First-principles data

Q: What does r2SCAN give for Nb1 O6 Pb2 Ta1 (P4/mmm) (P = 8 GPa)?
A: The average DOS within approximately ±0.2 eV of the Fermi level is 0.399 states/eV per atom.

Task: estimate the TM result for Al2 Ca1 (R-3m) (remark: doubtful: it relaxed to a cell whose proportions differ from the given one's by over 8%).
Answer: average DOS within approximately ±0.2 eV of the Fermi level 0.487 states/eV per atom and Fermi velocity averaged over the Fermi surface 6.655 10⁵ m/s

Q: What does BEEF-vdW give for La1 Ni1 Rh1 Sb1 Sn1 (P4/nmm) (-3% equibiaxial strain in (100), other strain components zero)?
A: The average DOS within approximately ±0.2 eV of the Fermi level is 0.648 states/eV per atom, the strain energy per atom is 30.92 meV atom⁻¹ and the mean in-plane stress σ_∥ (positive = tensile) is -8.310 GPa.

Q: What does HSE06 give for Sn1 U1 (Pm-3m)?
A: The average DOS within approximately ±0.2 eV of the Fermi level is 0.833 states/eV per atom, the spin polarization near E_F is 50.10 % and the maximum atom-resolved spin moment is 2.822 μB.

Q: What does HSE06 give for Zr2Mo2CN3 (Imm2)?
A: The average DOS within approximately ±0.2 eV of the Fermi level is 0.261 states/eV per atom.

Q: What does PBEsol give for Cu1 Pd2 Sn1 (P4/mmm) (P = 2 GPa)?
A: The average DOS within approximately ±0.2 eV of the Fermi level is 0.382 states/eV per atom and the Fermi velocity averaged over the Fermi surface is 7.058 10⁵ m/s.

Task: estimate the r2SCAN result for Al2 In3 P5 (C2/m) (-2.4% equibiaxial strain in (001)).
Answer: average DOS within approximately ±0.2 eV of the Fermi level 0.353 states/eV per atom, strain energy per atom 12.66 meV atom⁻¹ and mean in-plane stress σ_∥ (positive = tensile) -4.592 GPa

Task: estimate the r2SCAN result for Co5 W1 (Cmmm).
Answer: average DOS within approximately ±0.2 eV of the Fermi level 0.837 states/eV per atom, spin polarization near E_F -54.80 % and maximum atom-resolved spin moment 1.558 μB